Crystal & Space group & Case & Theory & Mean isomer shift against CaSnO3 or SnO2 [mm/s] \\
\hline
La₅Mg₈Sn₈ & No. 12 & Mössbauer hyperfine parameters of 119Sn & DFT-r2SCAN & 1.84 \\
RhPtSn2 & Pmc21 & 119Sn Mössbauer spectrum & DFT-r2SCAN & 1.72 \\
BaPdAgSn₂ & No. 129 & Mössbauer hyperfine parameters of 119Sn & DFT-r2SCAN & 2.01 \\
CoSn₄ & No. 43 & Mössbauer hyperfine parameters of 119Sn & DFT-r2SCAN & 2.41 \\
PtSn₆Sb & No. 12 & Mössbauer hyperfine parameters of 119Sn & DFT-r2SCAN & 2.37 \\
Sr2Pt4AuSn3 & P-4m2 & 119Sn Mössbauer spectrum & DFT-r2SCAN & 1.71 \\
Ca₂Ag₃Sn₅ & No. 36 & Mössbauer hyperfine parameters of 119Sn & DFT-r2SCAN & 2.37 \\
Y₂Sn₃Sb & No. 141 & Mössbauer hyperfine parameters of 119Sn & DFT-r2SCAN & 2.19 \\
CuSn2 & Pnma & 119Sn Mössbauer spectrum & DFT-r2SCAN & 2.55 \\
BiSn₄Te₃ & No. 139 & Mössbauer hyperfine parameters of 119Sn & r²SCAN+rVV10 & 3.21 \\
Ba₂MgSn₃ & No. 8 & Mössbauer hyperfine parameters of 119Sn & DFT-r2SCAN & 2.03 \\
shandite Ni₃Sn₂S₂ & - & Mössbauer hyperfine parameters of 119Sn & DFT-r2SCAN & 2.54 \\
Sn₃O₂F₂ & No. 62 & Mössbauer hyperfine parameters of 119Sn & r²SCAN+rVV10 & 3.11 \\
Sr₂RhPtSn₄ & No. 38 & Mössbauer hyperfine parameters of 119Sn & DFT-r2SCAN & 2.00 \\
ordered Ta₁.₅Nb₁.₅Sn & No. 25 & Mössbauer hyperfine parameters of 119Sn & DFT-r2SCAN & 1.32 \\
Sr₂MgIr₄Sn₃ & No. 115 & Mössbauer hyperfine parameters of 119Sn & DFT-r2SCAN & 1.54 \\
ordered K₂Mg₀.₅Cd₀.₅Sn & No. 187 & Mössbauer hyperfine parameters of 119Sn & DFT-r2SCAN & 1.97 \\
La₂Ag₄InSn₃ & No. 115 & Mössbauer hyperfine parameters of 119Sn & DFT-r2SCAN & 1.83 \\
Sn₄O(PO₄)₂ & No. 14 & Mössbauer hyperfine parameters of 119Sn & DFT-r2SCAN & 3.19 \\
ottemannite Sn₂S₃ & - & Mössbauer hyperfine parameters of 119Sn & r²SCAN+rVV10 & 2.30 \\
Sn6As2TeSe3 & C2/m & 119Sn Mössbauer spectrum & r²SCAN+rVV10 & 3.19 \\
Sr₂PtZn₃Sn₄ & No. 115 & Mössbauer hyperfine parameters of 119Sn & DFT-r2SCAN & 2.02 \\
Ca₂Rh₂ZnSn₃ & No. 8 & Mössbauer hyperfine parameters of 119Sn & DFT-r2SCAN & 1.80 \\
Sr₂RhPd₄Sn₃ & No. 115 & Mössbauer hyperfine parameters of 119Sn & DFT-r2SCAN & 1.82 \\